Computed values

When SrSn2O3 [Pcca] is calculated with r2SCAN + SOC, the spin-splitting energy ΔE (VB) is 0.00 meV, the coefficient α of the SOC-induced valence-band spin splitting is 0.00 eV Å, the conduction-band spin splitting Δ_c is 0.00 meV and the conduction-band spin-splitting coefficient α is 0.00 eV Å. We ran r2SCAN+rVV10 shifted to the HSE06 gap on Ag3PdBr7 [Cm] and found that its long-wavelength refractive index is 2.89, its high-frequency dielectric constant is 8.35, its n at 589 nm is 2.29, its birefringence Δn at long wavelengths is 0.407, its birefringence at 589 nm is 0.506 and its energy at which direct absorption first reaches 1 per micrometre is 1.13 eV.